RbNaHfCl6 in P-31c
functional: r2SCAN+rVV10
hole mass (in the ab plane): 26 m_e
hole mass (along c): 25 m_e

Ca2Ir2Sb in C2/c
functional: DFT-r2SCAN
unscreened plasma energy of free electrons: 2.62 eV
least unscreened plasma energy over polarisations: 1.69 eV
lowest plasmon: 13.14 eV
sunlight absorbed by an opaque piece: 53 %
daylight through a 10 nm film: 33 %
width of hyperbolic range: 0.00 eV

LaMg5 in P6/mmm
functional: DFT-r2SCAN
field gradient Vzz (La): -1.84 ×10²¹ V/m²
field gradient's asymmetry (La): 0.00
quadrupole coupling size (La): 9.16 MHz
highest NQR line (La): 1.96 MHz

Ba3P2O2S6 in P-3m1
functional: r2SCAN+rVV10
nearest neighbours (P–O): 1.52 Å
nearest neighbours (P–S): 2.05 Å
nearest neighbours (Ba–O): 2.62 Å
nearest neighbours (Ba–S): 3.12 Å

Na3Bi3US8 in R-3m
functional: r2SCAN+rVV10 shifted to the HSE06 gap
refractive index at long wavelengths: 2.54
electronic permittivity: 6.45
refractive index at 589 nm: 2.69
birefringence at long wavelengths: 0.244
birefringence at 589 nm: 0.301
onset of direct absorption at 1 per μm: 2.84 eV

Ba2ScPd4Sb3 in P-4m2
functional: DFT-r2SCAN
energy of formation: -0.9 eV per atom

Ca2Ni3RhP4 in P-4m2
functional: DFT-r2SCAN
density: 5.45 g/cm³

LaPdZn4 in Pmma
functional: DFT-r2SCAN
absorption of a small sphere in water (400 to 700 nm): 18 μm²/μm³
absorption of a small sphere in water (700 to 1350 nm): 5.5 μm²/μm³